According to DFT (r2SCAN), triclinic KNaAmF₆ (P1̄) has a magnetisation μ0M of 0.46 T.